the indium aluminum gallium nitride In4AlGa3N8 in Pm was studied in DFT-PBE, where its D_calc equals 6.126 g cm⁻³, its average distance from each atom to its closest neighbor equals 2.012 angstrom, its unit-cell edge length a equals 5.886 angstrom, its length of lattice vector b equals 3.377 angstrom, its lattice constant c equals 11.01 angstrom and its lattice angle β of the conventional cell equals 90.20 °.
GaAl2InAsPSb2 in Cm was studied in DFT-PBEsol, where its D_calc equals 4.636 g cm⁻³, its average distance from each atom to its closest neighbor equals 2.490 angstrom, its unit-cell edge length a equals 13.98 angstrom, its length of lattice vector b equals 4.208 angstrom, its lattice constant c equals 7.270 angstrom and its lattice angle β of the conventional cell equals 99.88 °.
Within DFT-PBE, the (10-10) face of Au-Cu-Sn compound Au2CuSn3 in P-3m1 (thickness t = 11.1 Å) is found to have a DOS near EF (about ±0.2 eV) of 0.453 states/eV per atom.
The point defect V_S[0] in a sheet of AsSbSTe2 (in-plane strain εxx = εyy = +1.5%, 35 atoms per cell, elemental reference states) was studied in SevenNet-l3i5+D3(BJ) (machine-learned potential), where its formation energy equals 0.69 eV.
Within DFT (r2SCAN), the (100) face of cobalt nickel silicide CoNiSi2 in P2_1 (thickness t = 8.8 Å) is found to have an electron work function of 5.06 eV.
The point defect O_N (next to 4 Hf, 1 Ti and 1 Zr) in hafnium zirconium titanium nitride HfZrTiN3 in I4mm (doped with 16.7% oxygen) was studied in WC, where its DOS near EF (about ±0.4 eV) equals 0.370 states/eV per atom.
The (101) face of Ge in I4/mmm (d_slab = 10.3 Å, hydrogen termination) was studied in DFT-PBE, where its CBM depth below vacuum equals 3.78 eV.
The (001) face of rock-salt CaSe in Fm-3m (thickness t = 5.9 Å) was studied in DFT-PBE, where its surface energy σ equals 0.35 J/m2.